| Compound | Symmetry | Theory | Result |
|---|---|---|---|
| GaMn4Se8 | F-43m | r2SCAN | n(Mn 3d) per atom summed over filled states 5.3; Mn 3d-band center vs. E_F (occupied states) -3.65 eV; n(Ga 4s) per atom summed over filled states 1.1; Ga 4s-band center vs. E_F (occupied states) -8.12 eV; n(Ga 4p) per atom summed over filled states 1.7; n(Se 4p) per atom summed over filled states 4.6 |
| Ga2AgPd7 | I4/mmm | r2SCAN | n(Pd 4d) per atom summed over filled states 9.4; Pd 4d-band center vs. E_F (occupied states) -2.42 eV; n(Ag 4d) per atom summed over filled states 9.8; Ag 4d-band center vs. E_F (occupied states) -4.19 eV; n(Ga 4s) per atom summed over filled states 1.2; Ga 4s-band center vs. E_F (occupied states) -6.89 eV |
| Sc5ZrZn6 | Cmmm | r2SCAN | n(Sc 3d) per atom summed over filled states 2.1; Sc 3d-band center vs. E_F (occupied states) -1.56 eV; n(Zr 4d) per atom summed over filled states 3.6; Zr 4d-band center vs. E_F (occupied states) -1.62 eV; n(Zn 3d) per atom summed over filled states 9.9; Zn 3d-band center vs. E_F (occupied states) -7.23 eV |
| RuCuSrO5 | C2/c | r2SCAN+U | n(Cu 3d) per atom summed over filled states 9.2; Cu 3d-band center vs. E_F (occupied states) -3.89 eV; n(Ru 4d) per atom summed over filled states 5.4; Ru 4d-band center vs. E_F (occupied states) -4.93 eV; n(O 2p) per atom summed over filled states 4.9; O 2p-band center vs. E_F (occupied states) -3.20 eV |
| RhNi3Rb2F12 | R-3m | r2SCAN+U | n(Rb 4p) per atom summed over filled states 6.0; Rb 4p-band center vs. E_F (occupied states) -9.09 eV; n(Ni 3d) per atom summed over filled states 8.1; Ni 3d-band center vs. E_F (occupied states) -2.45 eV; n(Rh 4d) per atom summed over filled states 6.8; Rh 4d-band center vs. E_F (occupied states) -2.47 eV |
| SnCaSr | P4/nmm | r2SCAN | n(Sn 5s) per atom summed over filled states 1.7; barycentre of the filled part of the Sn 5s band referenced to the valence band edge E_v -6.42 eV; n(Sn 5p) per atom summed over filled states 4.5; barycentre of the filled part of the Sn 5p band referenced to the valence band edge E_v -0.93 eV |
| ZnPdTi2 | I4/mmm | r2SCAN | n(Ti 3d) per atom summed over filled states 3.0; Ti 3d-band center vs. E_F (occupied states) -1.56 eV; n(Pd 4d) per atom summed over filled states 9.3; Pd 4d-band center vs. E_F (occupied states) -3.70 eV; n(Zn 3d) per atom summed over filled states 9.9; Zn 3d-band center vs. E_F (occupied states) -7.24 eV |
| PtRhSrGe2 | I-4m2 | r2SCAN | n(Rh 4d) per atom summed over filled states 8.5; Rh 4d-band center vs. E_F (occupied states) -2.95 eV; n(Pt 5d) per atom summed over filled states 9.0; Pt 5d-band center vs. E_F (occupied states) -4.23 eV; n(Ge 4s) per atom summed over filled states 1.5; Ge 4s-band center vs. E_F (occupied states) -9.30 eV |
| ordered MgCuSb0.5As0.5 | Pm | r2SCAN | n(Cu 3d) per atom summed over filled states 9.8; Cu 3d-band center vs. E_F (occupied states) -4.07 eV; n(Sb 5s) per atom summed over filled states 1.7; Sb 5s-band center vs. E_F (occupied states) -10.37 eV; n(Sb 5p) per atom summed over filled states 4.5; Sb 5p-band center vs. E_F (occupied states) -3.79 eV |
| ZrV6Ga6 | Immm | r2SCAN | n(Zr 4d) per atom summed over filled states 3.1; Zr 4d-band center vs. E_F (occupied states) -1.85 eV; n(V 3d) per atom summed over filled states 3.9; V 3d-band center vs. E_F (occupied states) -1.46 eV; n(Ga 4s) per atom summed over filled states 1.2; Ga 4s-band center vs. E_F (occupied states) -6.36 eV |
| RhW2Ti2 | I4/mmm | r2SCAN | n(Ti 3d) per atom summed over filled states 2.8; Ti 3d-band center vs. E_F (occupied states) -2.21 eV; n(W 5d) per atom summed over filled states 5.0; W 5d-band center vs. E_F (occupied states) -2.49 eV; n(Rh 4d) per atom summed over filled states 8.3; Rh 4d-band center vs. E_F (occupied states) -3.38 eV |
| La8Ge5Te | I-4 | r2SCAN | n(Ge 4p) per atom summed over filled states 3.0; Ge 4p-band center vs. E_F (occupied states) -1.63 eV; n(Te 5s) per atom summed over filled states 1.6; Te 5s-band center vs. E_F (occupied states) -12.15 eV; n(Te 5p) per atom summed over filled states 4.3; Te 5p-band center vs. E_F (occupied states) -4.05 eV |